Simulation summary

We ran a mean-field microkinetic model on RPBE//rev-vdW-DF2 (worse than guessing on published processes) on thermally activated (plasma-free) ALD of Mo5Si3 on Mo5Si3(110) with Si termination, half-cycles in the order MoCl4, SiH4 (doses: 10 Pa for 2 s then 100 Pa for 10 s, with 5 s purges) (remark: this model missed its lab check; some by-products' volatility is assumed; self-limited growth, off the film's composition; the cycles swing, perhaps falsely, and their mean is taken) and found that its net Mo growth per cycle (300 °C) is 1.0 atoms/nm² and its net Si growth per cycle (300 °C) is 2.0 atoms/nm².

When thermal ALD of Mo2N on Mo/N-terminated β-Mo2N(001) from MoH2Cp2, then N2H4 (doses: 10 Pa for 2 s then 100 Pa for 10 s, with 5 s purges) is calculated with a mean-field microkinetic model on optB88-vdW//rev-vdW-DF2 (worse than guessing on published processes) (remark: this model missed its lab check; the model lacks some of a nitride's states, so a lack of growth may be false; the precursor already loosens a ligand as it lands; the model has no sink for the precursor's carbon, so any that stays limits growth; saturation is unsure, as dense layers rebuild the surface; no growth of Mo2N, with solid C favoured; that may be false, as this functional puts deposition too far uphill), the net Mo growth per cycle (100 °C) is 0.00 atoms/nm², the net N growth per cycle (100 °C) is 0.00 atoms/nm², the net Mo growth per cycle (200 °C) is 0.00 atoms/nm², the net N growth per cycle (200 °C) is 0.00 atoms/nm², the net Mo growth per cycle (300 °C) is 0.00 atoms/nm² and the net N growth per cycle (300 °C) is 0.00 atoms/nm².